First-principles data

At the ωB97M-V/SMD//B3LYP-D4 level, the third transition state for cleavage of the Si–Ge bond in the SiGe cluster model SiH(OH)2-GeH3 by NH2O⁻ in aqueous solution (3 further explicit waters, etchant at 1 mol/L, associative path; at this point: H transfer) shows an IAO-derived charge of the silicon center of 1.63 e and a leaving-germanium IAO charge of -0.10 e.